Within PBE0-D3(BJ) on r²SCAN+rVV10 geometries, the reaction Si-O + HBr → Si-Br + H-O of one molecule with one Si-O bond in amorphous Si2N2O (at one 1.63 Å bond picked for a low transition state and for a low product, with the attacked Si bonded to 3 O and 1 N, and the leaving O to 2 Si at an angle of 120° to the bond) (remark: not checked against measurements; a learned potential made the glass) is found to have an insertion energy of the intact molecule from the gas phase to a site beside the bond in the empty glass of 0.13 eV.
The reaction B-C + H2O → B-OH + H-C of one molecule with one B-C bond in amorphous SiBCN with 8% H (modelled as Si28B24N54C8H10) (at one 1.6 Å bond picked as typical, with the attacked B bonded to 2 N and 1 C, and the leaving C to 4 B at angles of 108°, 118° and 119° to the bond) was studied in PBE0-D3(BJ) on r²SCAN+rVV10 geometries (remark: not checked against measurements; the glass is a bond-switching model; this glass's gap and easiest reactions may be those of defects), where its insertion energy of the intact molecule from the gas phase to a site beside the bond in the empty glass equals -0.50 eV.
Within r²SCAN+rVV10, the reaction Si-N + HF → Si-F + H-N of one molecule with one Si-N bond in non-crystalline Si₄O₅N₂ (at one 1.71 Å bond picked as typical, with the attacked Si bonded to 1 O and 3 N, and the leaving N to 3 Si at angles of 113° and 119° to the bond) (remark: not checked against measurements; a learned potential made the glass) is found to have an insertion energy of the intact molecule from the gas phase to a site beside the bond in the empty glass of -0.53 eV.
The reaction Si-H + HBr → Si-Br + H2 of one molecule with one Si-H bond in amorphous Si₃₆N₂₂C₂₈H₅₄ (SiCN:H, [H] = 39 at.%) (at one 1.47 Å bond picked as typical, with the attacked Si bonded to 1 H and 3 N, and the leaving H to 1 Si) was studied in PBE0-D3(BJ) on r²SCAN+rVV10 geometries (remark: not checked against measurements; the glass is a bond-switching model), where its insertion energy of the intact molecule from the gas phase to a site beside the bond in the empty glass equals -0.55 eV.
The reaction Si-CH3 + H2O → Si-OH + CH4 of one molecule with one Si-CH3 bond in p-OSG (SiCOH) with 2 CH3 per 3 Si (cell composition Si₂₇C₁₈O₄₅H₅₄) (at one 1.84 Å bond picked for a low transition state, with the attacked Si bonded to 3 O and 1 C, and the leaving C to 3 H and 1 Si at angles of 110°, 111° and 111° to the bond) was studied in r²SCAN+rVV10 (remark: not checked against measurements; the glass is a bond-switching model; includes a lasting rearrangement of the glass), where its insertion energy of the intact molecule from the gas phase to a site beside the bond in the empty glass equals -0.37 eV.
The reaction Si-C + H2 → Si-H + H-C of one molecule with one Si-C bond in amorphous SiOCN containing 11 atomic percent hydrogen (modeled as Si₄₀O₄₀N₁₈C₁₀H₁₄) (at one 1.98 Å bond picked for a low product, with the attacked Si bonded to 3 O and 1 C, and the leaving C to 2 H and 2 Si at angles of 101°, 102° and 140° to the bond) was studied in rev-vdW-DF2 on r²SCAN+rVV10 geometries (remark: not checked against measurements; the glass is a bond-switching model), where its insertion energy of the intact molecule from the gas phase to a site beside the bond in the empty glass equals -0.17 eV.
Within r²SCAN+rVV10, the reaction Si-O + CH3OH → Si-OCH3 + H-O of one molecule with one Si-O bond in amorphous SiO2 (at one 1.63 Å bond picked as typical, with the attacked Si bonded to 4 O, and the leaving O to 2 Si at an angle of 126° to the bond) (remark: not checked against measurements; a learned potential made the glass) is found to have an insertion energy of the intact molecule from the gas phase to a site beside the bond in the empty glass of 0.08 eV.
Within PBE0-D3(BJ) on r²SCAN+rVV10 geometries, the reaction Si-O + H2O → Si-OH + H-O of one molecule with one Si-O bond in borophosphosilicate glass with three B and two P to 14 Si (modelled as Si28B6P4O75) (at one 1.62 Å bond picked for a low transition state, with the attacked Si bonded to 4 O, and the leaving O to 2 Si at an angle of 144° to the bond) (remark: not checked against measurements; the glass is a bond-switching model) is found to have an insertion energy of the intact molecule from the gas phase to a site beside the bond in the empty glass of -0.44 eV.
Within PBE0-D3(BJ) on r²SCAN+rVV10 geometries, the reaction Ge-O + H2O → Ge-OH + H-O of one molecule with one Ge-O bond in amorphous GeO2 (at one 1.76 Å bond picked as typical, with the attacked Ge bonded to 4 O, and the leaving O to 2 Ge at an angle of 126° to the bond) (remark: not checked against measurements; a learned potential made the glass; other bonds change too) is found to have an insertion energy of the intact molecule from the gas phase to a site beside the bond in the empty glass of -0.51 eV.
The reaction C=C + H2O → C(OH)-CH of one molecule with one C=C bond in hydrogenated amorphous carbon with 36 atomic percent hydrogen (simulated as C₉₆H₅₄) (at one 1.34 Å bond picked as typical, with the attacked C bonded to 1 H and 2 C, and the double bond's other C to 3 C at angles of 117° and 126° to the bond) was studied in PBE0-D3(BJ) on r²SCAN+rVV10 geometries (remark: not checked against measurements; the glass is a bond-switching model), where its insertion energy of the intact molecule from the gas phase to a site beside the bond in the empty glass equals 0.31 eV.
Within PBE0-D3(BJ) on r²SCAN+rVV10 geometries, the reaction Si-O + NH3 → Si-NH2 + H-O of one molecule with one Si-O bond in non-crystalline MgSiO₃ (at one 1.63 Å bond picked as typical, with the attacked Si bonded to 4 O, and the leaving O to 2 Si at an angle of 125° to the bond) (remark: not checked against measurements; a learned potential made the glass; other bonds change too; the search is unsure in glasses with a metal) is found to have an insertion energy of the intact molecule from the gas phase to a site beside the bond in the empty glass of -1.13 eV.
Within r²SCAN+rVV10, the reaction Si-Si + H2 → Si-H + H-Si of one molecule with one Si-Si bond in hydrogenated amorphous silicon, with 10% H (modelled as H12Si108) (at one 2.37 Å bond picked for a low transition state, with the attacked Si bonded to 4 Si, and the leaving Si to 4 Si at angles of 84°, 121° and 131° to the bond) (remark: not checked against measurements; a learned potential made the glass; some cells of the glass have a lower form) is found to have an insertion energy of the intact molecule from the gas phase to a site beside the bond in the empty glass of 0.22 eV.
Within r²SCAN+rVV10, the reaction Si-O + HCl → Si-Cl + H-O of one molecule with one Si-O bond in H-free amorphous silicon oxycarbide with 9 at.% C (Si₄₂C₁₀O₆₄ model) (at one 1.66 Å bond picked as typical, with the attacked Si bonded to 3 O and 1 C, and the leaving O to 2 Si at an angle of 129° to the bond) (remark: not checked against measurements; the glass is a bond-switching model) is found to have an insertion energy of the intact molecule from the gas phase to a site beside the bond in the empty glass of -0.44 eV.
The reaction Si-CH3 + HF → Si-F + CH4 of one molecule with one Si-CH3 bond in Si₃₀C₁₀O₅₅H₃₀ model of organosilicate glass (SiCOH) with a methyl-to-silicon ratio of 1:3 (at one 1.83 Å bond picked for a low transition state, with the attacked Si bonded to 3 O and 1 C, and the leaving C to 3 H and 1 Si at angles of 109°, 111° and 113° to the bond) was studied in r²SCAN+rVV10 (remark: not checked against measurements; the glass is a bond-switching model), where its insertion energy of the intact molecule from the gas phase to a site beside the bond in the empty glass equals -0.31 eV.
The reaction Ca-O + H2O → Ca-OH + H-O of one molecule with one Ca-O bond in non-crystalline CaMgSi₂O₆ (at one 2.24 Å bond picked for a low transition state, with the attacked Ca bonded to 5 O, and the leaving O to 1 Si, 1 Mg and 1 Ca at angles of 99° and 107° to the bond) was studied in PBE0-D3(BJ) on r²SCAN+rVV10 geometries (remark: not checked against measurements; a learned potential made the glass; other bonds change too; the search is unsure in glasses with a metal), where its insertion energy of the intact molecule from the gas phase to a site beside the bond in the empty glass equals -0.77 eV.
Within rev-vdW-DF2 on r²SCAN+rVV10 geometries, the reaction Ta-O + H2O → Ta-OH + H-O of one molecule with one Ta-O bond in non-crystalline Ta₂O₅ (at one 1.81 Å bond picked as typical, with the attacked Ta bonded to 5 O, and the leaving O to 2 Ta at an angle of 141° to the bond) (remark: not checked against measurements; a learned potential made the glass; other bonds change too; the search is unsure in glasses with a metal) is found to have an insertion energy of the intact molecule from the gas phase to a site beside the bond in the empty glass of -0.18 eV.
Within r²SCAN+rVV10, the reaction Ti-O + H2O → Ti-OH + H-O of one molecule with one Ti-O bond in non-crystalline SrTiO₃ (at one 1.83 Å bond picked as typical, with the attacked Ti bonded to 5 O, and the leaving O to 2 Ti and 2 Sr at angles of 90°, 94° and 129° to the bond) (remark: not checked against measurements; a learned potential made the glass; other bonds change too; the search is unsure in glasses with a metal) is found to have an insertion energy of the intact molecule from the gas phase to a site beside the bond in the empty glass of -0.24 eV.
Within r²SCAN+rVV10, the reaction Si-H + H2S → Si-SH + H2 of one molecule with one Si-H bond in SiN:H (amorphous, H content 20 at.%, model Si₄₄N₆₂H₂₆) (at one 1.48 Å bond picked for a low transition state, with the attacked Si bonded to 1 H and 3 N, and the leaving H to 1 Si) (remark: not checked against measurements; the glass is a bond-switching model) is found to have an insertion energy of the intact molecule from the gas phase to a site beside the bond in the empty glass of -0.80 eV.
The reaction Si-O + H2O → Si-OH + H-O of one molecule with one Si-O bond in P-doped amorphous SiO2 (PSG) with eight Si atoms for every P atom (simulation cell Si₃₂P₄O₇₄) (at one 1.6 Å bond picked as typical, with the attacked Si bonded to 4 O, and the leaving O to 2 Si at an angle of 161° to the bond) was studied in PBE0-D3(BJ) on r²SCAN+rVV10 geometries (remark: not checked against measurements; the glass is a bond-switching model), where its insertion energy of the intact molecule from the gas phase to a site beside the bond in the empty glass equals -0.35 eV.
The reaction Ti-O + H2O → Ti-OH + H-O of one molecule with one Ti-O bond in amorphous TiSi2O6 (at one 1.8 Å bond picked as typical, with the attacked Ti bonded to 5 O, and the leaving O to 1 Si and 1 Ti at an angle of 123° to the bond) was studied in rev-vdW-DF2 on r²SCAN+rVV10 geometries (remark: not checked against measurements; a learned potential made the glass; other bonds change too; the search is unsure in glasses with a metal), where its insertion energy of the intact molecule from the gas phase to a site beside the bond in the empty glass equals -0.57 eV.
Within r²SCAN+rVV10, the reaction Si-Si + NH3 → Si-NH2 + H-Si of one molecule with one Si-Si bond in amorphous SiOₓ with x = 1.5 (modelled as Si44O66) (at one 2.42 Å bond picked for a low transition state, with the attacked Si bonded to 2 O and 2 Si, and the leaving Si to 2 O and 2 Si at angles of 101°, 105° and 125° to the bond) (remark: not checked against measurements; the glass is a bond-switching model; other bonds change too) is found to have an insertion energy of the intact molecule from the gas phase to a site beside the bond in the empty glass of -0.27 eV.
Within r²SCAN on r²SCAN+rVV10 geometries, the reaction Si-O + NH3 → Si-NH2 + H-O of one molecule with one Si-O bond in fluorinated silicate glass (SiOF) containing 7 at.% F (Si₃₆F₈O₆₈ cell) (at one 1.62 Å bond picked as typical, with the attacked Si bonded to 4 O, and the leaving O to 2 Si at an angle of 141° to the bond) (remark: not checked against measurements; the glass is a bond-switching model) is found to have an insertion energy of the intact molecule from the gas phase to a site beside the bond in the empty glass of -0.24 eV.
Within r²SCAN+rVV10, the reaction Si-O + HF → Si-F + H-O of one molecule with one Si-O bond in organosilicate glass (SiCOH) with CH2 as a quarter of its bridges (modelled as Si32C16O48H32) (at one 1.63 Å bond picked as typical, with the attacked Si bonded to 4 O, and the leaving O to 2 Si at an angle of 144° to the bond) (remark: not checked against measurements; the glass is a bond-switching model) is found to have an insertion energy of the intact molecule from the gas phase to a site beside the bond in the empty glass of -0.51 eV.
The reaction Zn-O + H2O → Zn-OH + H-O of one molecule with one Zn-O bond in amorphous InGaZnO4 (at one 1.97 Å bond picked for a low transition state, with the attacked Zn bonded to 4 O, and the leaving O to 2 Zn and 2 In at angles of 84°, 113° and 166° to the bond) was studied in PBE0-D3(BJ) on r²SCAN+rVV10 geometries (remark: not checked against measurements; a learned potential made the glass; other bonds change too; the search is unsure in glasses with a metal), where its insertion energy of the intact molecule from the gas phase to a site beside the bond in the empty glass equals -0.29 eV.
Within PBE0-D3(BJ) on r²SCAN+rVV10 geometries, the reaction Si-OH + HCl → Si-Cl + H2O of one molecule with one Si-OH bond in non-crystalline SiO₂ with 1 mol of OH per 6 mol of Si (simulation cell Si₃₆O₇₅H₆) (at one 1.62 Å bond picked as typical, with the attacked Si bonded to 4 O, and the leaving O to 1 H and 1 Si at an angle of 114° to the bond) (remark: not checked against measurements; the glass is a bond-switching model) is found to have an insertion energy of the intact molecule from the gas phase to a site beside the bond in the empty glass of -0.47 eV.
The reaction Si-N + NH3 → Si-NH2 + H-N of one molecule with one Si-N bond in non-crystalline Si₃N₄ (at one 1.74 Å bond picked as typical, with the attacked Si bonded to 4 N, and the leaving N to 3 Si at angles of 109° and 130° to the bond) was studied in rev-vdW-DF2 on r²SCAN+rVV10 geometries (remark: not checked against measurements; a learned potential made the glass; other bonds change too), where its insertion energy of the intact molecule from the gas phase to a site beside the bond in the empty glass equals 1.38 eV.
Within r²SCAN+rVV10, the reaction Al-O + H2O → Al-OH + H-O of one molecule with one Al-O bond in non-crystalline Al₃O₃N (at one 1.72 Å bond picked as typical, with the attacked Al bonded to 3 O and 1 N, and the leaving O to 3 Al at angles of 109° and 144° to the bond) (remark: not checked against measurements; a learned potential made the glass; other bonds change too; the search is unsure in glasses with a metal; includes a lasting rearrangement of the glass) is found to have an insertion energy of the intact molecule from the gas phase to a site beside the bond in the empty glass of 1.14 eV.
The reaction Sc-O + H2O → Sc-OH + H-O of one molecule with one Sc-O bond in non-crystalline Sc₂O₃ (at one 2.02 Å bond picked for a low transition state, with the attacked Sc bonded to 6 O, and the leaving O to 3 Sc at angles of 98° and 123° to the bond) was studied in r²SCAN+rVV10 (remark: not checked against measurements; a learned potential made the glass; other bonds change too; the search is unsure in glasses with a metal), where its insertion energy of the intact molecule from the gas phase to a site beside the bond in the empty glass equals -0.19 eV.
Within PBE0-D3(BJ) on r²SCAN+rVV10 geometries, the reaction Si-H + H2O → Si-OH + H2 of one molecule with one Si-H bond in amorphous Si₄₆N₃₂C₂₆H₂₈ (SiCN:H, [H] = 21 at.%) (at one 1.46 Å bond picked as typical, with the attacked Si bonded to 1 H and 3 N, and the leaving H to 1 Si) (remark: not checked against measurements; the glass is a bond-switching model; other bonds change too; this glass's gap and easiest reactions may be those of defects) is found to have an insertion energy of the intact molecule from the gas phase to a site beside the bond in the empty glass of -0.39 eV.
Within rev-vdW-DF2 on r²SCAN+rVV10 geometries, the reaction Si-N + NH3 → Si-NH2 + H-N of one molecule with one Si-N bond in silicon-rich hydrogenated amorphous silicon nitride (SiN:H) with 13% H (modelled as Si52N56H16) (at one 1.83 Å bond picked for a low product, with the attacked Si bonded to 3 N and 1 Si, and the leaving N to 3 Si at angles of 114° and 125° to the bond) (remark: not checked against measurements; the glass is a bond-switching model) is found to have an insertion energy of the intact molecule from the gas phase to a site beside the bond in the empty glass of -0.51 eV.
Within r²SCAN+rVV10, the reaction Si-CH3 + HCl → Si-Cl + CH4 of one molecule with one Si-CH3 bond in organosilicate glass (SiCOH) with one methyl group to each Si (modelled as Si22C22O33H66) (at one 1.84 Å bond picked as typical, with the attacked Si bonded to 3 O and 1 C, and the leaving C to 3 H and 1 Si at angles of 109°, 112° and 112° to the bond) (remark: not checked against measurements; the glass is a bond-switching model) is found to have an insertion energy of the intact molecule from the gas phase to a site beside the bond in the empty glass of -0.49 eV.
Within r²SCAN on r²SCAN+rVV10 geometries, the reaction Ti-O + HF → Ti-F + H-O of one molecule with one Ti-O bond in non-crystalline TiO₂ (at one 1.79 Å bond picked for a low product, with the attacked Ti bonded to 5 O, and the leaving O to 2 Ti at an angle of 138° to the bond) (remark: not checked against measurements; a learned potential made the glass; other bonds change too; the search is unsure in glasses with a metal) is found to have an insertion energy of the intact molecule from the gas phase to a site beside the bond in the empty glass of -0.17 eV.